| formula | case | theory | remark | basal-plane high-frequency permittivity ε_∞,11, 3 ∥ c | ε_∞ parallel to c |
|---|---|---|---|---|---|
| lithium- and indium-codoped wurtzite ZnO, with 4.17% and 4.17% of cation sites occupied, respectively | fully relaxed Zn44Li2In2O48 supercell, one special quasi-random structure | GGA-PBEsol | the same calculation in r2SCAN+rVV10 missed its lab check | 5.29 | 5.33 |
| wurtzite GaN with Ca on 12.5% of the cation sites and Zr on 12.5% of the cation sites | stress-free, one quasi-random Ga36Ca6Zr6N48 cell | HSE | the same calculation in r2SCAN+rVV10 missed its lab check | 5.42 | 5.56 |
| La-doped wurtzite GaN with La on 16.7% of cation sites | (0001) film, equibiaxial strain 0%, one SQS realization, cell contents Ga40La8N48 | LDA | the same calculation in r2SCAN+rVV10 missed its lab check | 6.66 | 6.74 |
| Ga-doped wurtzite Al0.67Sc0.33N with Ga on 8.33% of cation sites | (0001) film, equibiaxial strain +3%, one SQS realization, cell contents Al28Sc16Ga4N48 | GGA-PBEsol | the same calculation in r2SCAN+rVV10 missed its lab check | 5.61 | 6.04 |